Calculations on ordered GaSe<sub>0.5</sub>S<sub>0.5</sub> in P1, no. 1 with PET-OMat-S+D3(BJ) (machine-learned potential) yield a heat of formation of -0.63 eV atom⁻¹. With GGA-PBEsol, we obtain for ThSi2-type BaGe<sub>2</sub> a heat of formation of -0.57 eV atom⁻¹. Calculations on AgAl<sub>4</sub>Si in R-3m, no. 166 with DFT-LDA (remark: doubtful: it includes the strain energy of another functional's geometry) yield a heat of formation of 0.00 eV atom⁻¹. Calculations on HfVInC in P-3m1, no. 164 with PET-OMAD-S (machine-learned potential) yield a heat of formation of -0.55 eV atom⁻¹.